Simulation summary

Calculations on MoO2Cl2 adsorbed on a full inhibitor layer of (dimethylamino)trimethylsilane (bound by SiMe3(NMe2) → SiC3H9* + C2H6N*; 1.1 per nm²) on Mo(110), with half a layer of O in threefold hollows (2×1) (1.82 nm² cell, gas at 10 Pa) with transition-state theory on r2SCAN+rVV10 (remark: not checked against measurements; the inhibitors move aside, over an unknown barrier; with estimated vibrations) yield a log₁₀ of the equilibrium fractional surface coverage of the undissociated molecule at 400 °C, reactions excluded of 0.0.
Calculations on the reaction Si-H* + Hf(NEtMe)4 → Si-Hf(NEtMe)3* + HNEtMe (Hf(NEtMe)4 = tetrakis(ethylmethylamido)hafnium) on (2×1)-reconstructed Si(100) with each dimer capped by one OH and one H (OH groups all on the same side of the row) (1.18 nm² slab cell, gas phase at 10 Pa) with transition-state theory on ωB97M-V//r2SCAN+rVV10 (remark: r2SCAN+rVV10 missed its lab check on sticking probabilities; crowded by its periodic images; with estimated vibrations) yield a log10 of the rate constant from the adsorbed state in s⁻¹ at 250 °C of 1.3.
With transition-state theory on rev-vdW-DF2//r2SCAN+rVV10, we obtain for the reaction Ru(C6H6)(chd) → C12H13Ru* + H* (by C-H scission; Ru(C6H6)(chd) = (benzene)(1,3-cyclohexadiene)ruthenium) at a full inhibitor layer of aniline (bound by aniline → C6H6N* + ½ H2; 5.4 per nm²) on bare Cu(111) (1.48 nm² cell, gas at 10 Pa) (remark: not checked against measurements; a surface atom is drawn up, over an unknown barrier; from a constrained structure, not a true saddle; with estimated vibrations) an Arrhenius activation energy at 250 °C, relative to the adsorbed state of 3.04 eV, a log10 of the rate constant from the adsorbed state in s⁻¹ at 250 °C of -15.8 and a log10 of the reaction probability at 250 °C of -30.7.
With transition-state theory on optB88-vdW//r2SCAN+rVV10, we obtain for the reaction MoO2Br* + H2 → MoHO2* + HBr on disordered RuO2 layer on Ru(0001), with 3.8 OH per nm² (a model of ruthenium's native oxide), carrying the product of O-H* + MoO2Br2 → O-MoO2Br* + HBr (1.57 nm² cell, gas at 10 Pa) (remark: not checked against measurements; its electronic state is in doubt; one patch of a glass that a learned potential made) an Arrhenius activation energy at 250 °C, relative to the adsorbed state of 1.38 eV, a log10 of the rate constant from the adsorbed state in s⁻¹ at 250 °C of -3.3, a lg(k_rev/s⁻¹), T = 250 °C of 9.6, an Arrhenius activation energy for product desorption into the gas phase at 250 °C of 0.29 eV, a log10 of the desorption rate constant of the gaseous product in s⁻¹ at 250 °C of 12.3 and a log10 of the reaction probability at 250 °C of -15.8.
With transition-state theory on ωB97M-V//r2SCAN+rVV10, we obtain for the reaction O-H* + HfCl4 → O-HfCl3* + HCl on Si0.5Ge0.5(100) with OH on each dimer's Si and H on its Ge, on alternate sides of the row (1.22 nm² slab cell, gas phase at 10 Pa) (remark: not checked against measurements; one random arrangement of the alloy) an Arrhenius activation energy for product desorption into the gas phase at 250 °C of 0.37 eV and a log10 of the desorption rate constant of the gaseous product in s⁻¹ at 250 °C of 12.1.
With optB88-vdW//r2SCAN+rVV10, we obtain for the reaction NiCp2 → Ni(C5H5)* + C5H5* (NiCp2 = bis(cyclopentadienyl)nickel) at a full inhibitor layer of aniline (bound by aniline → C6H6N* + ½ H2; 4.5 per nm²), less one molecule per cell, on TiN (100), bare (A = 1.78 nm² per cell) (remark: not checked against measurements; from a constrained structure, not a true saddle) a transition-state energy relative to the separated reactants of 2.61 eV, an activation energy from the adsorbed state of 3.46 eV and a shift of the transition-state energy by the inhibitor, inhibited less uninhibited surface, each at its best site of 4.33 eV.
Calculations on the reaction Ru(tmm)(CO)3 → Ru(tmm)(CO)2* + CO* (Ru(tmm)(CO)3 = tricarbonyl(trimethylenemethane)ruthenium) at a full inhibitor layer of 1-octanethiol (bound by OctSH → C8H17S* + ½ H2; 5.7 per nm²), less one molecule per cell, on bare Ru(0001) (1.57 nm² cell, gas at 10 Pa) with transition-state theory on optB88-vdW//r2SCAN+rVV10 (remark: not checked against measurements; from a constrained structure, not a true saddle; the inhibitors move aside, over an unknown barrier; the reference layer relaxed to a lower form; the top may be a constrained point on the way into the layer; with estimated vibrations) yield an Arrhenius activation energy at 250 °C, relative to the adsorbed state of 1.22 eV, a log10 of the rate constant from the adsorbed state in s⁻¹ at 250 °C of 0.3, a lg(k_rev/s⁻¹), T = 250 °C of -4.0 and a log10 of the reaction probability at 250 °C of -13.8.
Calculations on the reaction Ru(acac)3 → Ru(acac)2* + acac* (Ru(acac)3 = tris(acetylacetonato)ruthenium) on W (110), bare (1.48 nm² slab cell, gas phase at 10 Pa) with transition-state theory on optB88-vdW//r2SCAN+rVV10 (remark: r2SCAN+rVV10 missed its lab check on sticking probabilities; a higher saddle may lie on the way; a lower path may exist; a structure isn't fully relaxed) yield a lg(k_rev/s⁻¹), T = 250 °C of 3.1.
With r2SCAN+rVV10, we obtain for the reaction F* + MoCl5 → Cl* + MoFCl4 on amorphous Al2O3 with 7.2 F per nm² (1.11 nm² cell) (remark: this method missed its lab check on barriers; one patch of a glass that a learned potential made; other bonds change too; the slab has a lower form) a transition-state energy relative to the separated reactants of -1.28 eV.
Calculations on the reaction Ge-H* + MoO2Cl2 → Ge-(MoO2Cl2·H)* on Ge(100)-2×1:H, with a single H on every dimer atom (1.28 nm² slab cell, gas phase at 10 Pa) with transition-state theory on HSE06-D3(BJ)//r2SCAN+rVV10 (remark: r2SCAN+rVV10 missed its lab check on sticking probabilities; with estimated vibrations) yield a log10 of the rate constant from the adsorbed state in s⁻¹ at 250 °C of 4.8.
Calculations on the reaction [C2H5O]* + Hf(NEtMe)4 → NEtMe* + [C2H5O]Hf(NEtMe)3 (Hf(NEtMe)4 = tetrakis(ethylmethylamido)hafnium) at a full inhibitor layer of ethanol (bound by EtOH + OH* → C2H5O* + H2O; 5.9 per nm²), less one molecule per cell, on amorphous HfO2 surface with an OH density of 6.7 nm⁻² (A = 1.19 nm² per cell) with optB88-vdW//r2SCAN+rVV10 (remark: not checked against measurements; from a constrained structure, not a true saddle; one patch of a glass that a learned potential made) yield a transition-state energy relative to the separated reactants of 0.81 eV.
Calculations on the reaction O-[C3H9Si]* + Hf(NMe2)4 → O-Hf(NMe2)3* + [C3H9Si]NMe2 (Hf(NMe2)4 = tetrakis(dimethylamido)hafnium) at a full inhibitor layer of (dimethylamino)trimethylsilane (bound by SiMe3(NMe2) + H* → SiC3H9* + C2H7N; 2.3 per nm²), less one molecule per cell, on hydroxylated rutile SnO2(110), with 4.7 terminal OH and 4.7 bridging OH per nm² (1.29 nm² cell) with optB88-vdW//r2SCAN+rVV10 (remark: not checked against measurements; other bonds change too; sensitive to the slab's thickness) yield a reaction energy from the separated reactants to the adsorbed products of -1.46 eV and a net reaction energy with reactants and products at infinite separation of -1.30 eV.
With ωB97M-V//r2SCAN+rVV10, we obtain for bis(ethylcyclopentadienyl)ruthenium adsorbed on a full inhibitor layer of (dimethylamino)trimethylsilane (bound by SiMe3(NMe2) + H* → SiC3H9* + C2H7N; 2.5 per nm²) on a-Si2N2O (NH2: 1.7 nm⁻², OH: 3.4 nm⁻², NH: 3.4 nm⁻²) (A = 1.18 nm² per cell) (remark: not checked against measurements; one patch of a glass that a learned potential made; the slab has a lower form) a molecular adsorption energy, E(surface + molecule) − E(surface) − E(molecule) of -0.79 eV.
Calculations on the reaction [C2H6N]* + HfCl4 → Cl* + [C2H6N]HfCl3 at a full inhibitor layer of bis(dimethylamino)dimethylsilane (bound by SiMe2(NMe2)2 → SiC4H12N* + C2H6N*; 1.3 per nm²) on bare cubic TaN(100), distorted (1.54 nm² slab cell, gas phase at 10 Pa) with transition-state theory on r2SCAN+rVV10 (remark: not checked against measurements; from a constrained structure, not a true saddle; in the adsorbed product the ligand only bridges to the surface; its electronic state is in doubt; the ideal slab's distortion is peculiar to this cell; the true top may be higher; with estimated vibrations) yield a log10 of the net rate per site in s⁻¹ at 150 °C, ignoring competing reactions of -4.6, a log10 of the net rate per site in s⁻¹ at 250 °C, ignoring competing reactions of -1.2 and a log10 of the net rate per site in s⁻¹ at 350 °C, ignoring competing reactions of 0.7.
Calculations on HfCl4 adsorbed on a full inhibitor layer of aniline (bound by aniline → C6H6N* + ½ H2; 3.4 per nm²), less one molecule per cell, on bare WC(0001), ending in W (0.88 nm² cell, gas at 10 Pa) with transition-state theory on r2SCAN+rVV10 (remark: not checked against measurements; the layer has a lower form; with estimated vibrations) yield a log₁₀ of the equilibrium fractional surface coverage of the undissociated molecule at 250 °C, reactions excluded of 0.0.
With transition-state theory on HSE06-D3(BJ)//r2SCAN+rVV10, we obtain for the reaction Ru(dmpd)* + H2 → RuH(dmpd)* + H* (with that H on an atom that held the fragment) on β-Si3N4(0001) with 6.0 OH and 6.0 NH per nm², carrying the product of O-H* + Ru(dmpd)2 → O-Ru(dmpd)* + Hdmpd (1.50 nm² cell, gas at 10 Pa) (remark: not checked against measurements; the precursor's own reaction is doubtful; the slab has a lower form) a log10 of the rate constant from the adsorbed state in s⁻¹ at 250 °C of 7.6.